| Crystal | Symmetry | Functional | Formation enthalpy [eV atom⁻¹] |
|---|---|---|---|
| CsNaLaF5 | C2/c | r²SCAN | -3.6 |
| Ca2GeAs2 | P2_1/c | r²SCAN | -1.0 |
| Ti2Pd2GaSb | I-42d | r²SCAN | -0.7 |
| MoMnFe | R-3m | r²SCAN | 0.1 |
| Mg2Zn4Ga5 | Immm | r²SCAN | 0.0 |
| GeRuSe | Pmn2_1 | r²SCAN | -0.4 |
| Ba7Rh2Ag2 | P-1 | r²SCAN | -0.2 |
| La3CoSi3 | C2/m | r²SCAN | -0.7 |
| YAgSnCl6 | P-31c | r2SCAN+rVV10 | -1.7 |
| Bi24V2O41 | P222 | r²SCAN | -1.4 |
| Y2AuZn7 | P-4m2 | r²SCAN | -0.4 |
| TaWSe4 | P-6m2 | r2SCAN+rVV10 | -0.8 |
| Tb2RuOsP2O2 | P-4m2 | r²SCAN | -2.2 |
| BaCa2S3 | P-3m1 | r2SCAN+rVV10 | -2.4 |
| K3TlPo2 | Ibam | r2SCAN+rVV10 | -0.8 |
| Co3B7O13Br | F222 | r2SCAN+U | -2.3 |
| Y4RuPd3 | P4/mmm | r²SCAN | -0.8 |
| C5H6O3 | P2_12_12_1 | r2SCAN+rVV10 | -0.5 |
| Sr2Pd2Ge | C2/c | r²SCAN | -0.7 |
| NbMnFeAl | F-43m | r²SCAN | -0.2 |
| Ca4BiSbS | I4mm | r2SCAN+rVV10 | -1.4 |
| AgCuS4 | P2/c | r²SCAN | -0.1 |
| MgPdAl | Imma | r²SCAN | -0.6 |
| RbNa3Tl2I6 | C2/m | r2SCAN+rVV10 | -1.2 |